SevenNet-l3i5+D3(BJ) (machine-learned potential) run on Janus SnSSe finished: volume per atom = 24.5 Å^3/atom
PBE+D3 run on ordered Mg0.5Zn0.5Br2 (space group P2/m, No. 10), 2D sheet, 2 layers finished: calculated E_gap = 3.44 eV
PBEsol+D3(BJ) run on H5AsP2O10 (space group P-1) (remark: doubtful: it includes the strain energy of another functional's geometry) finished: H5As3O10–H5P3O10 mixing energy (P-1 endmembers as reference) = -42.16 meV atom⁻¹
PBE+D3(BJ) run on InCuP2Se6 (space group P-31c, No. 163), 2D sheet, 1 layer finished: ionization potential = 4.99 eV
GGA-PBE run on MnO (space group R-3m, No. 166), neutral Mn vacancy, 28-atom cell finished: mean outward displacement of first-shell atoms from the defect site = 0.262 Å, largest host-atom relaxation distance = 0.281 Å
GGA-PBEsol run on ordered Hf0.5Zr0.5SiO4 (space group I-4m2, No. 119), Ga at the Si position (site 1 of 2), 1 in 6 finished: a = 6.604 Å, unit-cell parameter c = 6.063 Å, mean distance between the dopant and its 4 nearest neighbours = 1.795 Å, ΔV_atom/V_atom = 1.947 %
PW91 run on Al3Ag, film with its surfaces parallel to the (010) planes, about 12 Å thick ({110} on the underlying cubic axes), with Cu for the outermost Ag finished: vacuum work function = 4.15 eV
GGA-PBE run on SnGe2SeTe2(11-20) slab (space group P3m1, No. 156), 6.3 Å film finished: ionization potential = 4.57 eV
LDA run on ordered GeS0.2Se0.4Te0.4 (space group Cm, No. 8) (remark: doubtful: the gap is so narrow that the bands may be inverted) finished: directionally averaged hole effective mass (harmonic mean) = 0.074 m0
r²SCAN run on ordered SnSi1.5Ge0.5C2 (space group Cm, No. 8), N at the C position (site 4 of 4), 1 in 12 finished: density of electronic states g(E) within roughly 0.4 eV on either side of the Fermi level = 0.147 states/eV per atom
PET-OMat-S (machine-learned potential) run on AuCuSn2 (space group Pnnm) finished: volume per atom = 21.8 Å^3/atom
WC run on AlGaInAs3(010) slab (space group Imm2, No. 44), 6.2 Å film finished: CBM depth below vacuum = 4.70 eV
LDA run on Au3TaS2Te2 (space group Cmm2), Bi substituting for Te, under -0.8% of biaxial strain in the (010) plane (on the ordered crystal's own axes), 25% Bi finished: a = 8.106 Å, b-axis lattice constant = 8.701 Å, unit-cell parameter c = 5.881 Å, mean distance between the dopant and its 4 nearest neighbours = 2.783 Å, ΔV_atom/V_atom = -0.553 %
HSE06@PBE run on ordered Ga0.5Al0.5P(11-20) slab (space group R3m, No. 160), 5.8 Å film finished: ionization potential = 6.00 eV
PET-OMat-S+D3(BJ) (machine-learned potential) run on ordered In0.5Ga0.5Se (space group P-3m1, No. 164), 2D sheet, 1 layer finished: energy of cleavage = 0.31 J/m²
GGA-PBE run on hcp Al(10-10) slab (space group P6_3/mmc, No. 194), 9.8 Å film finished: vacuum work function = 3.78 eV [experiment: Al (fcc, Fm-3m): work function 4.08 eV]